First-principles data

With SevenNet-l3i5 (machine-learned potential), we obtain for Al5GaPN5 (space group Cm) a V/N of 12.0 Å^3/atom.
Calculations on In on the Zn site (InZn) in Ag6ZnSi (space group Pmm2) (1/4 substitution) with r2SCAN yield an energy of substitution of 0.04 eV.
Calculations on a (110) film of MgTe (about 12 Å thick) with r2SCAN yield an ionization energy of 4.93 eV.
Calculations on Cs2SiF6 (space group Fm-3m) with r2SCAN yield a computed maximum gap around the Fermi energy of 8.092 eV and a computed gap between the highest occupied and lowest unoccupied levels of 8.092 eV.
With r2SCAN, we obtain for AlTaCSi(11-20) surface (space group R3m) (4.6 Å thick) a work function Φ of 4.10 eV.
Calculations on Ga substituting for Al in ScAlO3 (space group R32) (1 in 8) with PET-OMat-S (machine-learned potential) yield an energy of substitution of 2.88 eV.
With r2SCAN+rVV10, we obtain for tetragonal barium peroxide(001) surface (space group I4/mmm) (3.4 Å thick) an electron affinity χ of 1.36 eV.
Calculations on C11b niobium disilicide(001) surface (space group I4/mmm) (8.2 Å thick) with LDA yield a surface energy per unit area of 2.01 J/m2.
Calculations on the (110) surface of Co3Fe2Ni (space group Pmm2) (8.1 Å film) with MEAM (force field) yield a surface energy per unit area of 1.97 J/m2.
Calculations on a neutral Hg vacancy (VHg) in LiHg3 (space group P6_3/mmc) (periodic cell with 24 atoms) with r2SCAN+D3(BJ) (remark: doubtful) yield a N(E) within ~0.4 eV of E_F of 0.293 states/eV per atom.
Calculations on the neutral P self-interstitial (P_i) in Ga2PAs (space group R3m) (32-atom host supercell, chemical potentials taken from the elemental phases) with PBEsol yield a formation energy E_f of 3.49 eV.
With PBEsol, we obtain for Mg substituting for Ga in zinc-blende GaN (space group F-43m) (1 in 16) a computed maximum gap around the Fermi energy of 1.806 eV and a computed gap between the highest occupied and lowest unoccupied levels of 0.000 eV. Measurements on undoped GaN (zincblende, F-43m) find a band gap of 3.3 eV (0 K, direct).
With rev-vdW-DF2, we obtain for FeNi2Br6 (space group C2/m) a V/N of 23.6 Å^3/atom.
With PBE, we obtain for the (100) surface of TiVO4 (space group Pmn21) (4.4 Å film) a net magnetic moment μ of 0.17 Bohr magnetons per atom.
Calculations on PtAl(110) surface (space group P4/mmm) (11.4 Å thick) with PBEsol yield a work function Φ of 4.93 eV.
Calculations on Al on the Be site (AlBe) in beryllium bromide (space group P3_121) (1/9 substitution) with PBE yield a M_tot per cell of 0.998 μ_B and a largest local magnetic moment (spin contribution) of 0.222 μ_B.
With LDA, we obtain for Ga3Al2AsSb4(010) surface (space group Cm) (8.6 Å thick) (remark: doubtful: it includes the strain energy of another functional's geometry) a surface energy per unit area of 0.67 J/m2.
Calculations on Ag on the Ca site (AgCa) in CaZnF4 (space group Cmmm) (1/4 substitution) with LDA yield a computed maximum gap around the Fermi energy of 3.261 eV and a computed gap between the highest occupied and lowest unoccupied levels of 0.000 eV.
Calculations on HfTiN(010) surface (space group Cmmm) (15.1 Å thick) with PBEsol (remark: doubtful: it includes the strain energy of another functional's geometry) yield a surface energy per unit area of 2.99 J/m2.
With PBE+D3(BJ), we obtain for a two-dimensional structure of indium monotelluride (space group P6_3/mmc) (number of layers: 3) an electron affinity χ of 4.22 eV.
With r2SCAN, we obtain for K2Au3(100) surface (space group Immm) (9.7 Å thick) (remark: doubtful: it includes the strain energy of another functional's geometry) a surface energy per unit area of 0.41 J/m2.
Calculations on a neutral Si-on-C antisite (SiC) in Si4GeC3 (space group P-43m) (periodic cell with 64 atoms) with r2SCAN+D3(BJ) yield a N(E) within ~0.4 eV of E_F of 0.087 states/eV per atom.
Calculations on Pb2TiSnO6 (space group R3m) with PBE yield an average high-frequency dielectric constant of 6.638.
Calculations on a two-dimensional structure of B2CTe (space group P3m1) (1-layer slab) with PBE+rVV10L (remark: doubtful: it includes the strain energy of another functional's geometry) yield a ΔH_f of 0.84 eV atom⁻¹.
Calculations on rucklidgeite (PbBi2Te4) with rev-vdW-DF2 yield a V/N of 34.7 Å^3/atom.
With PBE, we obtain for Sc on the Y site (ScY) in M-type yttrium tantalate (1/4 substitution) a unit-cell parameter a of 6.968 angstrom, a lattice parameter b of 10.98 angstrom, a cell parameter along the c axis of 5.063 angstrom, an avg. dopant–NN distance (8 neighbors) of 2.304 angstrom and a volumetric strain based on volume per atom of -2.497 %.
Calculations on CuPt-ordered InGaP2(11-20) surface (6.0 Å thick) with PBE yield an electron affinity χ of 4.78 eV.
With PBE, we obtain for a neutral Se vacancy (6-fold site) in a sheet of Sc2Se2Te (35-atom cell) (remark: doubtful) an electron affinity χ of 4.84 eV.
With PBEsol, we obtain for neutral interstitial H (H_i) in BC2As (space group Pmm2) (+1% biaxial strain in the (100) plane, 32-atom supercell) a largest host-atom relaxation distance of 0.558 angstrom.
With LDA, we obtain for Ta2VC3 (space group I4/mmm) a N(E) within ~0.2 eV of E_F of 0.405 states/eV per atom.
Calculations on HfGe2Si3N8 (space group Cm) with revTPSS yield a computed bandgap energy of 1.48 eV.
Calculations on CuPt-ordered GaAlAs2(11-20) surface (space group R3m) (8.0 Å thick) with r2SCAN yield an ionization energy of 5.44 eV.